Computed values

Compound & Space group & System & Theory & Remark & Surface energy [J/m²] \\
\hline
Cu5Au & P-62m & (10-10) surface, film 11.7 angstroms in thickness & hybrid DFT (HSE06) & doubtful: it includes the strain energy of another functional's geometry & 1.36 \\
GaInPt4Y2 & P-3m1 & (10-10) surface, film 3.8 angstroms in thickness & r²SCAN+D3(BJ) & - & 2.07 \\
Ba2Zr3O8 & C2/m & (110) surface, 17.2 Å film & DFT-PBEsol & - & 0.85 \\
rock-salt PbTe & - & (110) surface, film 11.4 angstroms in thickness & DFT (LDA) & doubtful: it includes the strain energy of another functional's geometry & 0.50 \\
Al2BaTe4 & P4/nbm & (101) surface, film 7.8 angstroms in thickness & HISS & doubtful: it includes the strain energy of another functional's geometry & 0.48 \\
Au2RhY & I4/mmm & (100) surface, film 8.0 angstroms in thickness & r²SCAN+SOC & - & 1.65 \\
Pt2IrNb3 & P4/mmm & (110) surface, film 6.0 angstroms in thickness & HISS & doubtful: it includes the strain energy of another functional's geometry & 2.92 \\
Cd4BeSSe4 & R3m & (11-20) surface, film 8.2 angstroms in thickness & r²SCAN+D3(BJ) & doubtful: it includes the strain energy of another functional's geometry & 0.40 \\
Mn4WNb5 & P4/mmm & (110) surface, film 6.5 angstroms in thickness & SevenNet-0 (machine-learned potential) & - & 2.65 \\
Ti2MgC & R3m & (11-20) surface, film 9.2 angstroms in thickness & DFT (r2SCAN) & - & 2.14 \\
SrRuIrGa2 & I-4m2 & (100) surface, 8.5 Å film & HSE03 & doubtful: it includes the strain energy of another functional's geometry & 1.49 \\
Zn4Ba3Ge2 & C2/m & (010) surface, film 8.8 angstroms in thickness & SOGGA & doubtful: it includes the strain energy of another functional's geometry & 0.79 \\
Zr2ScMg & P4mm & (110) surface, film 8.9 angstroms in thickness & DFT-PBEsol & - & 1.41 \\
Rb2PoCl6 & I4/m & (101) surface, film 6.0 angstroms in thickness & DFT-PBEsol & - & 0.05 \\
AgCu8 & R-3 & (0001) surface, 6.3 Å film & PET-OMAD-S (machine-learned potential) & - & 1.70 \\
TaHfSi & P4/nmm & (100) surface, film 5.7 angstroms in thickness & DFT (r2SCAN) & - & 2.60 \\
Bi2AuSb & R-3m & (11-20) surface, film 10.7 angstroms in thickness & DFT-PBEsol & - & 0.53 \\
Cr2MnAg2S6 & C2/m & (010) surface, film 5.1 angstroms in thickness & PET-OMat-S (machine-learned potential) & - & 0.54 \\
layered perovskite NiK2F4 & - & (001) surface, film 6.5 angstroms in thickness & DFT (r2SCAN) & not the ground state & 0.22 \\
Pd2Pt4V & C2/m & (001) surface, film 12.2 angstroms in thickness & SevenNet-0 (machine-learned potential) & - & 1.53 \\
CrMoW2N4 & P-6m2 & (11-20) surface, film 5.6 angstroms in thickness & hybrid DFT (HSE06) & doubtful: it includes the strain energy of another functional's geometry & 2.19 \\
CrMo4W4 & Fmmm & (010) surface, film 18.7 angstroms in thickness & MACE-MPA-0 (machine-learned potential) & - & 3.41 \\
ZrLi2O3 & Cmmm & (100) surface, film 6.3 angstroms in thickness & PET-MAD-S 1.6+D3(BJ) (machine-learned potential) & - & 1.44 \\
GaInBP3 & Cm & (010) surface, film 3.7 angstroms in thickness & DFT (r2SCAN) & - & 0.57 \\
AlCu2Ag & P4mm & (110) surface, film 10.9 angstroms in thickness & hybrid DFT (HSE06) & doubtful: it includes the strain energy of another functional's geometry & 1.12 \\
VNbTa3 & C2/m & (100) surface, film 19.8 angstroms in thickness & HSE12s & doubtful: it includes the strain energy of another functional's geometry & 2.80 \\
Hg3BeS4 & I-42m & (100) surface, film 14.0 angstroms in thickness & r²SCAN+D3(BJ) & - & 0.71 \\
MoTi3C4 & R-3m & (11-20) surface, film 6.1 angstroms in thickness & MACE-MPA-0 (machine-learned potential) & - & 3.06 \\
ordered Cd0.75Zn0.25S & R3m & (11-20) surface, film 10.1 angstroms in thickness & BEEF-vdW & doubtful: it includes the strain energy of another functional's geometry & 0.39 \\
AgAlO2 & P63/mmc & (10-10) surface, 12.5 Å film & DFT-PBEsol & - & 1.01 \\
MnBaPF & P4/nmm & (100) surface, film 7.9 angstroms in thickness & DFT-PBEsol & - & 0.80 \\
Ga2In2P3As & P3m1 & (11-20) surface, film 8.0 angstroms in thickness & DFT-PBEsol & - & 0.54 \\